First-principles data

monoclinic Ni3PdSi4 in P21/m, Si 2p level, reference: silicon, in space group 227 | DFT-r2SCAN | binding energy from the Fermi level 99.42 eV | binding energy shift 0.63 eV | initial state part of the shift 1.04 eV | screening part of the shift -0.40 eV
Zr8C3N2 in C2/m, C 1s core level | DFT-HSE06 | binding energy from the Fermi level 281.81 eV
β-WB in Cmcm, W 4f core level, reference: tungsten, in space group 229 | DFT-r2SCAN | binding energy from the Fermi level 31.73 eV | binding energy shift 0.33 eV | initial state part of the shift 0.49 eV | screening part of the shift -0.15 eV
cubic Sr4Nb3VO12 in Im-3m, V 2p3/2 level | r2SCAN+U | binding energy from the Fermi level 514.99 eV
ThSi2-type YSi2 in I41/amd, Si 2p3/2 core level | DFT-HSE06 | binding energy from the Fermi level 99.38 eV
NiAl3 in Pnma, Al 2p core level, reference: aluminium, in space group 225 | DFT-r2SCAN | binding energy from the Fermi level 72.48 eV | binding energy shift -0.22 eV | initial state part of the shift -0.37 eV | screening part of the shift 0.15 eV
Ni2B in I4/mcm, B 1s core level, reference: ZrB2, in space group 191 | DFT-r2SCAN | binding energy from the Fermi level 188.46 eV | binding energy shift 0.56 eV | initial state part of the shift 0.84 eV | screening part of the shift -0.28 eV
cubic TiMo3N4 in Pm-3m, Ti 2p level, reference: titanium, in space group 194 | DFT-r2SCAN | binding energy from the Fermi level 454.88 eV | binding energy shift 1.08 eV | initial state part of the shift 1.34 eV | screening part of the shift -0.26 eV
θ-TaN, Ta 4f7/2 level | DFT-HSE06 (remark: The crystal has few states at the Fermi level, so the lifted electron may raise that level in the supercell, and the energy with it. In r2SCAN such crystals' lines lay up to 0.8 eV above those with the electron taken out) | binding energy from the Fermi level 23.53 eV
ThCr2Si2-type BaCo2As2 in I4/mmm, As 3d core level, reference: arsenic, in space group 166 | DFT-r2SCAN | binding energy from the Fermi level 40.53 eV | binding energy shift -1.17 eV | initial state part of the shift -1.02 eV | screening part of the shift -0.15 eV
cubic Hf2Pd in Fd-3m, Pd 3d level, reference: palladium, in space group 225 | DFT-r2SCAN | binding energy from the Fermi level 337.22 eV | binding energy shift 2.14 eV | initial state part of the shift 1.63 eV | screening part of the shift 0.51 eV
HgTe in F-43m, Te 3d core level, reference: NiTe2, in space group 164 | DFT-r2SCAN | binding energy from the Fermi level 572.34 eV | binding energy shift -0.28 eV | initial state part of the shift -0.61 eV | screening part of the shift 0.33 eV
Nb3Se4 in P63/m, Nb 3d core level, reference: niobium, in space group 229 | DFT-r2SCAN | binding energy from the Fermi level 203.30 eV | binding energy shift 1.00 eV | initial state part of the shift 1.08 eV | screening part of the shift -0.08 eV
orthorhombic LaFeSi2 in Cmcm, Fe 2p level, reference: LaFePO, in space group 129 | DFT-r2SCAN | binding energy from the Fermi level 706.91 eV | binding energy shift 0.11 eV | initial state part of the shift 0.18 eV | screening part of the shift -0.07 eV
rhombohedral Ti2AlC in R3m, C 1s level, reference: graphite, in space group 194 | DFT-r2SCAN | binding energy from the Fermi level 281.65 eV | binding energy shift -2.75 eV | initial state part of the shift -1.58 eV | screening part of the shift -1.17 eV
trigonal Pt2In3 in P-3m1, In 3d level, reference: indium, in space group 139 | DFT-r2SCAN | binding energy from the Fermi level 444.11 eV | binding energy shift 0.21 eV | initial state part of the shift 0.01 eV | screening part of the shift 0.20 eV
antiperovskite Sc3InN in Pm-3m, In 3d5/2 level | DFT-HSE06 | binding energy from the Fermi level 441.13 eV
monoclinic Ir2Al9 in P21/c, Al 2p3/2 level | DFT-HSE06 | binding energy from the Fermi level 72.81 eV
hexagonal MnPdGe in P-62m, Pd 3d level, reference: palladium, in space group 225 | DFT-r2SCAN | binding energy from the Fermi level 336.91 eV | binding energy shift 1.83 eV | initial state part of the shift 1.21 eV | screening part of the shift 0.62 eV
ε-Fe2N-type W2C, W 4f7/2 level | DFT-HSE06 | binding energy from the Fermi level 31.69 eV
tetragonal Y11Al2Ge8 in I4/mmm, Y 3d level, reference: yttrium, in space group 194 | DFT-r2SCAN | binding energy from the Fermi level 156.03 eV | binding energy shift 0.23 eV | initial state part of the shift 0.02 eV | screening part of the shift 0.21 eV
ε-TiO, Ti 2p3/2 level | r2SCAN+U | binding energy from the Fermi level 456.75 eV
orthorhombic Sr5In2Bi6 in Pbam, Bi 4f level, reference: bismuth, in space group 166 | DFT-r2SCAN | binding energy from the Fermi level 156.10 eV | binding energy shift -0.90 eV | initial state part of the shift -0.83 eV | screening part of the shift -0.07 eV
monoclinic Ge2TeSe in Pm, Ge 3d level, reference: germanium, in space group 227 | DFT-r2SCAN | binding energy from the Fermi level 30.19 eV | binding energy shift 0.83 eV | initial state part of the shift 0.77 eV | screening part of the shift 0.05 eV
hexagonal Ni2In, Ni 2p level, reference: NiAl, in space group 221 | DFT-r2SCAN | binding energy from the Fermi level 851.87 eV | binding energy shift -0.93 eV | initial state part of the shift -0.75 eV | screening part of the shift -0.18 eV
tetragonal MnGaGe in P4/nmm, Ge 3d level, reference: germanium, in space group 227 | DFT-r2SCAN | binding energy from the Fermi level 28.79 eV | binding energy shift -0.57 eV | initial state part of the shift -0.23 eV | screening part of the shift -0.34 eV
hexagonal TaMn2 in P63/mmc, Ta 4f level, reference: tantalum, in space group 229 | DFT-r2SCAN | binding energy from the Fermi level 22.38 eV | binding energy shift 0.78 eV | initial state part of the shift 0.81 eV | screening part of the shift -0.03 eV
tetragonal ScZnIn2 in P4/mmm, Sc 2p level, reference: scandium, in space group 194 | DFT-r2SCAN | binding energy from the Fermi level 398.58 eV | binding energy shift 0.28 eV | initial state part of the shift 0.26 eV | screening part of the shift 0.02 eV
tetragonal Cr3PdN in P-4m2, Pd 3d level, reference: palladium, in space group 225 | DFT-r2SCAN | binding energy from the Fermi level 336.15 eV | binding energy shift 1.07 eV | initial state part of the shift 0.48 eV | screening part of the shift 0.59 eV
tetragonal WO2 in P42/mnm, O 1s level, reference: IrO2, in space group 136 | DFT-r2SCAN | binding energy from the Fermi level 530.85 eV | binding energy shift 0.85 eV | initial state part of the shift 0.34 eV | screening part of the shift 0.51 eV
tetragonal ZrSnTe in P4/nmm, Sn 3d level, reference: white tin, in space group 141 | DFT-r2SCAN | binding energy from the Fermi level 485.03 eV | binding energy shift 0.13 eV | initial state part of the shift -0.02 eV | screening part of the shift 0.15 eV
tetragonal CaPd2P2 in I4/mmm, Ca 2p3/2 level | DFT-HSE06 | binding energy from the Fermi level 344.90 eV